{"compound": "gas-phase reaction cyclo[C(CH3)(SiCl3)CHCHCHCH] → cyclo[C(CH2)CHCHCHCH] + SiHCl3", "method": "ωB97M-V//PBE0-D3(BJ)", "remark": "this method missed its lab check on main-group barriers", "activation enthalpy at 298 K (one step) [kJ/mol]": 342.7}
{"compound": "clean Mo(110)", "system": "reaction MoO2(acac)2 → C10H13MoO6* + H* (by C-H scission; MoO2(acac)2 = bis(acetylacetonato)dioxomolybdenum) at a full inhibitor layer of acetic acid (bound by AcOH → C2H3O* + O* + ½ H2; 3.9 per nm²), cell footprint 1.54 nm²", "method": "r2SCAN+rVV10", "remark": "not checked against measurements", "transition-state energy (relative to the separated reactants) [eV]": 0.38, "activation barrier (from the adsorbed state) [eV]": 3.60, "shift of the transition-state energy by the inhibitor (inhibited less uninhibited surface, each at its best site) [eV]": 6.92, "reaction energy (from the separated reactants to the adsorbed products) [eV]": 0.06}
{"compound": "Cl-passivated Si(100)-2×1 with each dimer atom bonded to one Cl", "system": "reaction MoO2Cl2 → MoO2Cl2(Cl)* (in which the surface's Si-Cl bond parts, with what it took from the surface in brackets), cell footprint 1.18 nm²", "method": "rev-vdW-DF2//r2SCAN+rVV10", "remark": "not checked against measurements", "reaction energy (from the separated reactants to the adsorbed products) [eV]": -0.38}
{"compound": "7 at.% F-doped silica glass (SiOF) modeled as Si₃₆F₈O₆₈", "system": "one Xe atom, TS, bottleneck of a single cell, ring of 11 Si + 11 O, center 1.55 Å from nearest unperturbed host atom, min. contact Xe–F 2.80 Å", "method": "r2SCAN+rVV10", "remark": "the glass is a bond-switching model", "harmonic wavenumber of the guest with the glass held still (highest mode) [cm-1]": 150, "harmonic wavenumber of the guest with the glass held still (2nd highest mode) [cm-1]": 90}
{"compound": "first transition state in the aqueous cleavage of the Si-O bond of Si(OSi(OH)3)(OH)2-OSi(OH)3 (a cluster model of SiO2) by acid hydrolysis with H3O⁺", "system": "3 further explicit waters, etchant at 1 mol/L, associative path; at this point: Si-O forms", "method": "ωB97M-V/SMD//B3LYP-D4", "Si-O Wiberg bond order (bond to the leaving group)": 0.60, "intrinsic atomic orbital charge on the central Si [e]": 1.91, "intrinsic atomic orbital charge on the leaving O [e]": -1.01, "Si-O Wiberg bond order (forming bond)": 0.20}
{"compound": "reaction CH₂CH* → C₂H₂* + H* on Ru/Si-terminated CsCl-type RuSi(110)", "method": "harmonic transition-state theory on rev-vdW-DF2", "remark": "this method missed its lab check on barriers", "log10 of the forward rate constant in s⁻¹ (200 °C)": 5.1, "log10 of the forward rate constant in s⁻¹ (300 °C)": 6.5, "log10 of the forward rate constant in s⁻¹ (400 °C)": 7.5, "log10 of the backward rate constant in s⁻¹ (300 °C, per site at unit coverages)": 9.9}
{"compound": "Mo(NH)* decomposition to MoN* + H* over Mo/N-terminated β-Mo₂N(001)", "method": "harmonic transition-state theory on RPBE//rev-vdW-DF2", "remark": "the program warned about an electronic state", "log10 of the forward rate constant in s⁻¹ (200 °C)": 4.8, "log10 of the forward rate constant in s⁻¹ (300 °C)": 6.2, "log10 of the forward rate constant in s⁻¹ (400 °C)": 7.2}
{"compound": "aqueous Ge–Ge bond scission in the Ge model cluster Ge(GeH₃)₂(OH)–GeH₃ by HF", "system": "extra explicit H2O: 3, etchant: 1 mol/L, pathway: direct, no adduct", "method": "ωB97M-V/SMD//B3LYP-D4", "remark": "this method missed its lab check; ωB97M-V's barriers for Ge and SiGe are far above those from measured etch rates", "gas-phase electronic part of the Gibbs energy barrier at 25 °C [kJ/mol]": 116.6, "continuum solvation part of the Gibbs energy barrier at 25 °C [kJ/mol]": -36.3, "zero-point part of the Gibbs energy barrier at 25 °C [kJ/mol]": 3.3, "thermal enthalpy part of the Gibbs energy barrier at 25 °C [kJ/mol]": -0.1, "entropic (-TΔS) part of the Gibbs energy barrier at 25 °C [kJ/mol]": 52.2}
{"compound": "cadmium monosulfide (CdS)", "space_group": "No. 186", "system": "growth-type intrinsic stacking fault (I1) on (0001), 2% biaxial compressive strain in the plane, periodic repeat of 52 Å", "method": "HSE06 on r2SCAN geometries", "remark": "not checked against measurements", "theoretical band gap narrowing [eV]": 0.006, "valence band edge relative to the perfect crystal's [eV]": 0.001, "conduction band edge relative to the perfect crystal's [eV]": -0.005, "theoretical band gap without the fault [eV]": 2.153}
{"compound": "amorphous indium-zinc oxide (1:3 In:Zn)", "system": "Zn atom (neighbours O at 1.94, 1.98 and 2.04 Å; H at 1.72 Å; nearest metal Zn at 2.60 Å; 1.72 Å from the defect) at interstitial H (charge -1; as H on metal; nearest metals Zn at 1.7 Å, Zn at 1.8 Å, Zn at 2.5 Å, Zn at 2.6 Å and Zn at 3.0 Å)", "method": "LAK ΔSCF on r2SCAN geometries", "remark": "not checked against measurements; a learned potential made the glass; usually not the lowest form at this charge; includes a lasting rearrangement of the glass; without the cell's charged background, about 0.2 eV higher per unit of positive charge", "core-level Zn 2p binding-energy shift (relative to its element's mean in the defect-free film) [eV]": 0.27}
{"compound": "gaseous NbCl5(AsH3)", "system": "name: (arsine)pentachloroniobium", "method": "PBE0-D3(BJ)//ωB97X-D3(BJ)", "remark": "not checked against measurements", "vertical ionization energy [eV]": 10.04, "vertical electron affinity [eV]": 2.62, "adiabatic electron affinity [eV]": 2.99, "anion vertical detachment energy [eV]": 3.24}
{"compound": "coherent rutile TiO₂/GeO₂ multilayer with periodic (110) stacking", "system": "1 and 3 cation planes in turn, stress-free, space group Pmm2, the ideal rutile cell's axes a ≤ b", "method": "LDA", "remark": "not checked against measurements", "lattice constant a [Å]": 4.434, "lattice constant b [Å]": 4.434, "lattice constant c [Å]": 2.875, "volume per formula unit [Å³]": 28.27}
{"compound": "Sb-doped 3C-SiC (F-43m) with 3.7% of the C sites substituted (1.8×10²¹ cm⁻³)", "system": "periodically doped with neutral impurities, r2SCAN cell parameters from before doping", "method": "r2SCAN", "remark": "not checked against measurements", "mean linear lattice strain if the cell were freed [%]": 1.386, "linear lattice strain per dopant density [Å³]": 7.73, "theoretical change in the band gap from the dopants' lattice strain alone [eV]": 0.027}
{"compound": "hydroxylated m-HfO₂(1̄11) with 2.3 terminal and 2.3 bridging OH groups per nm²", "system": "band of the Hf-O stretch of OH bonded to Hf (mixed with the motion of the slab's own bonds; one mode per cell) at the reacting site before the step O-H* + ZnEt2 → O-ZnEt* + C2H6, cell covering 1.3 square nanometres", "method": "r2SCAN+rVV10", "mean length of the stretching bonds [Å]": 2.037, "Cartesian force constant between the bond's two atoms (along the bond) [eV/Å²]": 12.6}
{"compound": "a-InGaZnO₄ at a low density of 5.24 g/cm³", "system": "In atom (bonded to 6 O at 2.05 to 2.34 Å), undefected host, quenched structure no. 5", "method": "r2SCAN with semicore states", "remark": "such values missed their lab check, which had only other elements; a learned potential made the glass", "quadrupole coupling C_Q of ¹¹⁵In [MHz]": -300}
{"compound": "P-4m2 Si₃Ge doped with 1.5×10²¹ cm⁻³ Sb (4.17% of the Si sites)", "system": "ordered alloy, periodic array of neutral dopants, site beside 2 Si and 2 Ge, at the undoped r2SCAN lattice, site symmetry mm2, no spin-orbit coupling", "method": "LAK on r2SCAN geometries", "remark": "not checked against measurements; another form is close in energy, and other methods may prefer it; the sampled k-points may miss some valleys", "Fermi level above the conduction band edge (undoped host with as many electrons in jellium) [eV]": 0.492}